Pd$_8$Pb$_3$Si (palladium lead silicide) (space group P$\bar{6}$m2, No. 187)
functional: PBEsol
cell volume per atom: 17 Å³/atom

CrWVO$_6$ (chromium tungsten vanadium oxide) (space group P$\bar{4}$2$_1$m, No. 113), +1.2% (001) biaxial strain
functional: PBEsol
cell volume per atom: 10 Å³/atom

Pt$_3$Zn$_3$GaSn intermetallic (space group Amm2, No. 38)
functional: PBE
cell volume per atom: 16 Å³/atom

ordered Zn$_{0.5}$Cd$_{0.5}$S$_{0.5}$Se$_{0.5}$ (space group Pm, No. 6), under uniaxial strain of +2% in the [010] direction
functional: Stillinger-Weber (force field)
cell volume per atom: 24 Å³/atom